HSE06 gives NbPt2Se5Te (P3m1) a calculated bandgap of 0.00 eV.

PBEsol gives As2CoLa (P4/nmm, no. 129) (on the lattice of LaCoSb2) a mean NN distance of 2.805 Å and a mean first-shell distance at the As site of 2.928 Å.

PBEsol gives CoNi6Sn (P4/mmm, no. 123) a reflectivity at 589 nm of 67.06 %, an optical constant n at 589 nm of 2.249, an extinction coefficient at 589 nm of 4.094, an optical constant n at 193 nm of 1.310 and an extinction coefficient at 193 nm of 2.056.

HSE06 gives Li2Se2SiTe2Zn (C2, no. 5) a calculated bandgap of 2.32 eV.

r2SCAN gives Ca4SrTe5 (R-3m, no. 166) a crystal density of 4.377 g/cm³, a mean NN distance of 3.216 Å, an a-axis lattice constant of 4.563 Å, a c-axis lattice parameter of 55.91 Å and a Ca-site bond length averaged over the 6 nearest neighbours of 3.206 Å.

PBEsol gives Pd4TaV3 (P-1, no. 2) a volume of 14.4 Å^3/atom.

CHGNet 0.3.0 (machine-learned potential) predicts that Ba2FeO6Pb (Fm-3m, no. 225) (remark: not the ground state) has an incompressibility of 103 GPa.

MS-PBEl predicts that Al2Cd3Sr (P6/mmm, no. 191) (on the lattice of SrAg3Al2) has a DOS within ~0.2 eV of E_F of 0.289 states/eV per atom.

HSE06 predicts that GaLa2N6Sc3 (Pm, no. 6) (on the lattice of Y2Sc3GaN6) has a calculated lowest direct bandgap of 0.792 eV.

r2SCAN gives fergusonite lanthanum niobate (+1.5% shear strain between [100] and [010]) an energy relative to the unstrained structure of 0.314 meV/atom and a shear stress σ_s of 0.481 GPa.

MS2 gives iridium monoboride (Cmcm, no. 63) a DOS within ~0.2 eV of E_F of 0.119 states/eV per atom.

r2SCAN predicts that Ge3Ni4Si (Pm, no. 6) has a shortest Si–neighbor distance in the first coordination shell of 2.259 Å and a distance from silicon to the furthest atom in its first coordination sphere of 2.425 Å.